r²SCAN+SOC predicts that the (101) surface of Sr2Sb2Te (I4/mmm) (12.5 Å film) (remark: doubtful: the gap is so narrow that the bands may be crossed or inverted) has a calculated E_gap of 0.09 eV.
HISS+SOC predicts that a tetragonal La2Hf2O5Se2(101) slab (I4/mmm, no. 139) (4.0-Å-thick slab) has a calculated E_gap of 3.62 eV.
r²SCAN+SOC predicts that Ti2TaCu6 (P6/mmm) has a calculated E_gap of 0.00 eV.
HISS gives a monoclinic RuFeP4(110) slab (P2/m, no. 10) (12.2-Å-thick slab) a calculated E_gap of 0.34 eV.
HSE06 gives a trigonal Nb2W4Mo3(10-10) slab (P-3m1, no. 164) (7.8-Å-thick slab) a calculated E_gap of 0.00 eV.
vdW-DF3-opt2 gives a tetragonal CaPt2Ga2(100) slab (P4/nmm, no. 129) (6.1-Å-thick slab) a calculated E_gap of 0.00 eV.
HSE06 gives orthorhombic Pd2Al (Pnma, no. 62) a calculated E_gap of 0.00 eV.
HSE06 predicts that a monoclinic PdAgS4(010) slab (P2/c, no. 13) (3.9-Å-thick slab) has a calculated E_gap of 0.00 eV.
BLYP predicts that orthorhombic SrPb2Se3 (Immm, no. 71) has a calculated E_gap of 1.42 eV.
HSE06 predicts that a cubic GdBi(001) slab (Fm-3m, no. 225) (12.6-Å-thick slab) has a calculated E_gap of 0.00 eV.
HSE06 gives a monoclinic CdGa2GeO6(001) slab (C2/c, no. 15) (7.9-Å-thick slab) a calculated E_gap of 2.63 eV.
TPSSh gives tetragonal Rb3TcO4 (I-42m, no. 121) a calculated E_gap of 1.82 eV.
r²SCAN+SOC predicts that an orthorhombic KAgF3(001) slab (Pnma, no. 62) (12.0-Å-thick slab) has a calculated E_gap of 0.00 eV.
PBEsol+DMFT gives the (001) surface of MnSbTe (P21/c) (11.8 Å film) a calculated E_gap of 0.00 eV.
HSE06 gives orthorhombic AuAg4Al (Cmmm, no. 65) a calculated E_gap of 0.00 eV.
r²SCAN+rVV10 gives a tetragonal CoAgCu4(110) slab (P4mm, no. 99) (5.5-Å-thick slab) a calculated E_gap of 0.00 eV.